Calculated properties

We ran PET-MAD (a learned potential) on B hopping along Si¹⁺-Si¹⁺-O at a Si(110)/SiO2 interface, model A (entry 29: Si-Si 2.38 Å, Si-O-Si 143°) and found that its energy difference for the hop (final minus initial) is -0.591 eV and its migration barrier is 0.458 eV.

When S hopping along O-Si⁴⁺-O in amorphous SiO2, model A (around 144: Si-O-Si 174° and 131°) is calculated with PET-MAD (a learned potential), the energy difference for the hop (final minus initial) is -2.59 eV and the migration barrier is 0 eV.

When Si migration along O-Si⁴⁺-O at the Si(110)/SiO2 interface under -0.1% strain (model A, around site 8, Si-O-Si angles 129° and 153°) is calculated with PET-MAD (a learned potential), the energy difference for the hop (final minus initial) is -0.309 eV and the migration barrier is 0.581 eV.

We ran HSE06 on the O jump along Si⁰–Si²⁺–O in SiO2/Si(001) interface model A at a strain of +3.0% (entry 30, d(Si–Si) = 2.39 Å, ∠Si–O–Si = 141°) and found that its energy difference for the hop (final minus initial) is 5.03 eV and its migration barrier is 5.49 eV.

We ran PET-MAD (a learned potential) on Be migration along the O–Si⁴⁺–O path in a-SiO2 containing an oxygen vacancy (around site 9, Si–O–Si angles 118° and 126°) and found that its energy difference for the hop (final minus initial) is 2.29 eV and its migration barrier is 2.44 eV.

When P hopping along Si²⁺-O-Si⁴⁺ at a Si(001)/SiO2 interface, model B (across 29: Si-O-Si 160°) with charge +1 is calculated with HSE06 (CP2K, on relaxed structures), the energy difference for the hop (final minus initial) is 0.542 eV and the migration barrier is 1.51 eV.

When Ge hopping along Si⁰-Si¹⁺-O at a Si(110)/SiO2 interface, model D (entry 50: Si-Si 2.33 Å, Si-O-Si 149°) at +3.0% strain is calculated with PET-MAD (a learned potential), the energy difference for the hop (final minus initial) is 0.0306 eV and the migration barrier is 1.01 eV.

We ran PET-MAD (a learned potential) on C diffusion via the O–Si⁴⁺–O path around site 31 (∠Si–O–Si = 161° and 148°) in Si(001)/SiO2 interface model A at a strain of -1.5% and found that its energy difference for the hop (final minus initial) is -0.377 eV and its migration barrier is 1.86 eV.

When P hopping along Si⁰-Si³⁺-S(for O) at a Si(110)/SiO2 interface, model A (entry 43: Si-Si 2.37 Å, Si-O-Si 145°) at +6.3% strain is calculated with PET-MAD (a learned potential), the energy difference for the hop (final minus initial) is 0.674 eV and the migration barrier is 1.20 eV.

We ran PET-MAD (a learned potential) on O migration along Si²⁺–BH–Si⁴⁺ (BH replacing O) at a thick Si(001)/SiO2 interface (model F, across 28, ∠Si–O–Si = 167°) and found that its energy difference for the hop (final minus initial) is -0.480 eV and its migration barrier is 1.80 eV.